Simulation summary

According to r2SCAN, MnCoAs (space group P-62m, no. 189) has a Mn-3d N(E<sub>F</sub>) per eV per Mn atom of 0.39, a Co-3d N(E<sub>F</sub>) per eV per Co atom of 0.68, an As-4s N(E<sub>F</sub>) per eV per As atom of 0.039 and an As-4p N(E<sub>F</sub>) per eV per As atom of 0.21. According to r²SCAN + spin-orbit coupling, AgPd(IO3)3 (space group P-1) has a valence-band spin-splitting energy of 0.00 meV, a k-linear spin-splitting coefficient of the valence band of 0.00 eV Å, a conduction band spin-splitting energy of 0.00 meV and a spin-splitting parameter α of the conduction band of 0.00 eV Å. At the r²SCAN + spin-orbit coupling level, cesium zinc borate fluoride (CsZn2(BO3)F2) (space group R32) shows a bandgap (r2SCAN, SOC included) of 4.10 eV. At the r²SCAN+rVV10 level, Sr<sub>4</sub>GeSe<sub>5</sub> (space group I4, no. 79) shows a C11 of 100 GPa, a C12 of 22.7 GPa, a C13 of 14.1 GPa, a C33 of 104 GPa, a C44 of 11.4 GPa and a C66 of 27.4 GPa.